The reaction O-[C2H6ClSi]* + HfCl4 → O-HfCl3* + [C2H6ClSi]Cl at a full inhibitor layer of dichlorodimethylsilane (bound by SiMe2Cl2 + H* → SiC2H6Cl* + HCl; 2.8 per nm²) on non-crystalline SiO2 with 4.1 surface OH groups per square nanometer (1.45 nm² supercell) was studied in r2SCAN+rVV10 (remark: one patch of a glass that a learned potential made; the slab has a lower form), where its reacting Si···Cl separation at the transition state equals 2.28 angstrom, its reacting Hf···O separation at the transition state equals 2.11 angstrom, its reacting Si···O separation at the transition state equals 2.29 angstrom and its reacting Hf···Cl separation at the transition state equals 2.60 angstrom.